Computed values

Formula, Space group, Case, Theory, Remark, Result
"initially bare InP(110), after adsorbing 10.9 Cl per nm²", -, "removal of one surface atom as PCl3(g), 1.47 nm² cell", RPBE//r2SCAN+rVV10, "not checked against measurements; a rebuilt layer, which a real surface needn't reach; an upper bound", "minimum removal energy over the sites sampled, any ligands coming from the surface 0.92 eV"
clean α-Al₂O₃(0001) surface, -, "surface Al atom (bonded to 3 O, and to N of the adsorbate; 0.3 Å above the adsorbate-free surface's top heavy atom) beside reacted SiH3(NEt2) (split into C4H12NSi (on Al and O) and H (on Al)), surface concentration Γ = 0.73 nm⁻²", HSE06 ΔSCF on r2SCAN+rVV10 geometries, "its lab check passed, but had no case like this; its calibration, in a metal, may not carry over; other products may be lower", binding energy E_b of the aluminum 2p3/2 level with respect to the vacuum level of the surface without adsorbates (calibrated to one measured line) 78.08 eV
"loss of one F atom from adsorbed SiH₂F₂ to the Ni/Si-terminated NiSi(111) surface, leaving SiH₂F* and F*", -, -, RPBE//rev-vdW-DF2, not checked against measurements, "reaction energy E_rxn, non-interacting separate adsorbates -0.93 eV"
Pd₅GaAs, "P4/mmm, #123", r2SCAN-relaxed structure, DFT (PBEsol), -, mean Fermi velocity v_F 6.98 ×10⁵ m/s
amorphous InGaZnO_x (In/Ga/Zn molar ratio 3/1/2), -, "Ga atom (bonded to 5 O; 3.93 Å from the defect) at interstitial H (charge -1; as H on metal; nearest metals In at 1.7 Å, Ga at 2.9 Å, In at 3.0 Å, In at 3.4 Å and In at 3.4 Å)", DFT (r2SCAN), "not checked against measurements; a learned potential made the glass; usually not the lowest form at this charge; without the cell's charged background, about 0.2 eV higher per unit of positive charge; with the core hole its sign may differ", Ga 1s XPS binding energy shift (initial-state approximation) referenced to the mean of all Ga sites in the defect-free film -0.12 eV; initial-state chemical shift of the Ga 1s XPS binding energy from the same atom's defect-free value 0.07 eV
amorphous SiO2 with 4.1 OH per nm², -, "reaction O-[C3H9Si]* + MoOCl4 → O-MoOCl3* + [C3H9Si]Cl at a full inhibitor layer of (dimethylamino)trimethylsilane (bound by SiMe3(NMe2) + H* → SiC3H9* + C2H7N; 2.8 per nm²), less one molecule per cell,, 1.45 nm² cell", HSE06-D3(BJ)//r2SCAN+rVV10, not checked against measurements; one patch of a glass that a learned potential made; the slab has a lower form, "reaction energy with the products still adsorbed, referenced to the separated reactants -0.34 eV; ΔE_r for non-interacting reactants going to non-interacting products -0.07 eV"
polar Pca2₁ HfO₂ containing Gd on 6.25% of cation sites together with compensating O-site vacancies on 1.56% of O sites, -, "(001) growth plane, -1% biaxial strain, disorder represented by a single quasi-random Hf₃₀Gd₂O₆₃ supercell", r2SCAN+rVV10, -, "Z*(Gd), mean 4.04 e; Z*(Hf), mean 5.18 e; Z*(O), mean -2.59 e"
tin at the coherent interface between copper (111) and bilayer hexagonal BN, -, "lowest-energy site, one solute atom per 0.66 nm², 1:1 surface unit cell match, twist angle 0°, BN strain 0.7% and 0.7%", r2SCAN+rVV10, "an idealized interface, with no sites tried inside the BN", distance from the Sn solute to the nearest Cu atom 2.59 Å; distance from the Sn solute to the nearest N atom 3.01 Å; distance from the Sn solute to the nearest B atom 3.31 Å; Bader partial charge of the Sn impurity atom 0.27 e; μ_Hirshfeld(Sn solute) 0.00 μ_B; volume of the Voronoi polyhedron around the Sn solute 15.7 Å³
B-doped wurtzite Al₀.₇₅Sc₀.₂₅N with B on 2.08% of cation sites, -, "no applied stress, one quasirandom Al₃₅Sc₁₂BN₄₈ supercell, single-domain homogeneous reversal by way of the h-BN-type structure", r2SCAN+rVV10, -, average volume per cation in the transition-state structure 21.18 Å³; (c/a)_TS 1.294; calculated E_gap (at the transition state) 2.20 eV
Ta₃N₅, "Cmcm, #63", point defect Oᵢ, hybrid DFT (HSE06), -, "closest oxygen–nitrogen distance, charge state 0 1.50 Å; closest oxygen–tantalum distance, charge state -2 1.95 Å"
the gas-phase oxidative addition RhCl(PF3)2 + NH3 → RhH(NH2)Cl(PF3)2, -, -, ωB97X-D3(BJ), -, separation in the product of the nitrogen and hydrogen atoms whose bond was cleaved 2.94 Å; Mayer bond order (MBO) of the cleaved N–H bond in the product 0.05; Rh–N internuclear separation for the product's new bond 1.93 Å; Mayer's bond order for the new rhodium-nitrogen bond in the reaction product 1.02; Rh–H internuclear separation for the product's new bond 1.52 Å; Mayer's bond order for the new rhodium-hydrogen bond in the reaction product 0.89
reaction Rh(hfac)(CO)2* → Rh(hfac)(CO)* + CO* on Rh(111), -, hfac: hexafluoroacetylacetonate, r2SCAN+rVV10//rev-vdW-DF2, the same calculation in rev-vdW-DF2 missed its lab check; the slab's lower magnetic state isn't used, activation barrier relative to the adsorbed reactant 0.44 eV; E_TS − E(gas-phase reactant) -3.82 eV